Computed values

reaction of the SiO2 model cluster Si(OH)3-OSi(OH)3 with two molecules of HF in water that breaks the Si–O bond, extra explicit H2O: 3, etchant: 1 mol/L, preassociated, mechanism: associative
functional: PBE0-D3(BJ)/SMD//B3LYP-D4
remark: this method missed its lab check
relative Gibbs energy of the pre-reactive complex (25 °C, separated reactants as zero): 13.5 kJ/mol
Gibbs free energy change at 25 °C from the separated reactants to transition state 1 (Si-F bond-forming step): 50.2 kJ/mol
Gibbs free energy of the intermediate (adduct) relative to the separated reactants at 25 °C: 33.0 kJ/mol
G(TS2) − ΣG(isolated reactants) for Si–O bond breaking with 2 H transfers at 25 °C: 44.6 kJ/mol
relative Gibbs energy of the post-reaction complex (25 °C, separated reactants as zero): 6.8 kJ/mol

aluminum substituting for silicon at the Σ5 (310)[001] symmetric tilt grain boundary in fluorite NiSi2, lowest-energy site, one solute atom per 0.92 nm²
functional: r²SCAN
smallest Al-Ni spacing around the Al solute: 2.45 Å
smallest Al-Si spacing around the Al solute: 2.64 Å
q_Bader of the Al solute: 2.03 e
atomic volume of the Al solute (Voronoi): 16.5 Å^3